DFT results

compound	space group	case	theory	remark	result
Ag3SbSe3	R3c	Cd substituting for Sb, 1 in 4	DFT-PBE	-	average of the 3 shortest interatomic distances from the doping site 2.605 angstrom; per-atom volume change ΔV/V0 1.410 %
beta-Si₃N₄	-	O-for-N substitution (site 1 of 2), site fraction 1/16	DFT-PBEsol	-	average of the 3 shortest interatomic distances from the doping site 1.807 angstrom; per-atom volume change ΔV/V0 0.842 %
monoclinic ordered Ge₀.₇₅Si₀.₂₅O₂	P2/m	Cl-for-O substitution (site 4 of 4), with 12.5% chlorine	DFT (r2SCAN)	-	average of the 3 shortest interatomic distances from the doping site 2.562 angstrom; per-atom volume change ΔV/V0 27.89 %
orthorhombic ordered Sn₀.₅Si₀.₂₅Ge₀.₂₅O₂	Immm	F-for-O substitution (next to 1 Ge, 1 Si and 1 Sn), site fraction 1/16	DFT (r2SCAN)	doubtful: the result may have an error that comes from the set-up or the analysis	average of the 3 shortest interatomic distances from the doping site 2.136 angstrom
sylvanite AuAgTe₄	-	S-for-Te substitution (3-fold site), site fraction 1/16	DFT-PBEsol	-	average of the 3 shortest interatomic distances from the doping site 2.501 angstrom
K2CuTiS4	P-6m2	F substituting for S (next to 3 Cu), 1 in 16	DFT-PBEsol	-	average of the 3 shortest interatomic distances from the doping site 3.074 angstrom; per-atom volume change ΔV/V0 1.092 %
trigonal ordered In₀.₁₂₅Ga₀.₆₂₅Al₀.₂₅Se	P3m1	Cl-for-Se substitution (site 2 of 8), with 12.5% chlorine	PBE+D3(BJ)	-	average of the 3 shortest interatomic distances from the doping site 2.651 angstrom; per-atom volume change ΔV/V0 -1.925 %
MgGe2O5	Pc	P substituting for O (site 2 of 10), 1 in 20	DFT-PBE	-	average of the 3 shortest interatomic distances from the doping site 2.410 angstrom; per-atom volume change ΔV/V0 1.692 %
As	-	substitutional Ge in a sheet, site fraction 1/32	DFT-PBEsol	-	average of the 3 shortest interatomic distances from the doping site 2.529 angstrom
trigonal RbAu₃Se₂	P3̄m1	Sb-for-Se substitution, with 25% antimony	DFT-PBEsol	-	average of the 3 shortest interatomic distances from the doping site 2.620 angstrom
hexagonal HfMoN₂	P6̄	Zr-for-Hf substitution (3-fold site), with 16.7% zirconium	DFT (r2SCAN)	doubtful	average of the 3 shortest interatomic distances from the doping site 2.121 angstrom
trigonal ordered GaTe₀.₂₅Se₀.₅S₀.₂₅	P3m1	I-for-Te substitution, site fraction 1/4	PBE+D3(BJ)	doubtful: the k-mesh, or the interpolation on it, may be too coarse	average of the 3 shortest interatomic distances from the doping site 2.770 angstrom
In3GaTe2Se2	P3m1	I substituting for Te (next to 3 In), 25% I	PBE+D3(BJ)	-	average of the 3 shortest interatomic distances from the doping site 3.109 angstrom; per-atom volume change ΔV/V0 -1.024 %